Q: What does DFT-PBEsol give for a neutral cesium-site vacancy (V_Cs) in Cs2CaSe2 (C2/c) (30-atom supercell) (remark: doubtful)?
A: The total magnetic moment per cell is 0.111 Bohr magnetons and the largest local spin magnetic moment μ_spin is 0.045 Bohr magnetons.

Q: What does DFT-r2SCAN give for K2FeNiCl6 (C2) (remark: doubtful: it includes the strain energy of another functional's geometry)?
A: The KFeCl3–KNiCl3 mixing energy (C2/m endmembers as reference) is -41.30 meV atom⁻¹.

Q: What does DFT-PBEsol give for In substituting for Al in Ga3AlNP3 (Pmm2) (1 in 4)?
A: The energy of substitution is 1.06 eV.

Q: What does MACE-MPA-0 (machine-learned potential) give for NbMo2Pt (Ama2)?
A: The volume per atom is 16.3 Å³/atom.

Q: What does DFT-r2SCAN give for a neutral Cu vacancy (next to 10 Cu and 2 Sn) in Cu7Sn (Fm-3m) (32-atom cell, Sn-rich)?
A: The formation energy E_f is 0.75 eV.

Q: What does SG4 give for a neutral silver-site vacancy (V_Ag) in La2NiAg (P21/m) (32-atom supercell)?
A: The mean density of states in a window of roughly ±0.4 eV centred on EF is 0.950 states/eV per atom.

Task: estimate the DFT-r2SCAN result for a (100) film of CaCuP2 (about 10 Å thick (on the ordered crystal's own axes), with La for the outermost Ca).
Answer: E_vac − EF 4.07 eV

Q: What does DFT-HSE06 give for a neutral silver-site vacancy (V_Ag) (next to 12 Ag) in Au3Ag5In4 (P3m1) (48-atom supercell)?
A: The mean density of states in a window of roughly ±0.4 eV centred on EF is 0.258 states/eV per atom.

Task: estimate the DFT-HSE06 result for a neutral native potassium interstitial (K_i) in K2NaRhH6 (P-3m1) (30-atom supercell).
Answer: computed widest gap in the density of states around EF 4.119 eV and computed ε(lowest unoccupied) − ε(highest occupied) 0.000 eV

Q: What does DFT-PBEsol give for the (11-20) face of LiAuC2 (P-6m2) (d_slab = 13.1 Å)?
A: The conduction band minimum below the vacuum level is 5.01 eV.

Q: What does rVV10 give for a two-dimensional (2D) nanosheet of ScGe2Sb3Te8 (Cm) (2L) (remark: doubtful)?
A: The E_vac − EF is 4.66 eV.

Q: What does PBEsol+SOC give for the (0001) surface of Pd3Cu (P63/mmc) (6.7 Å film) (remark: doubtful)?
A: The mean density of states in a window of roughly ±0.2 eV centred on EF is 1.426 states/eV per atom.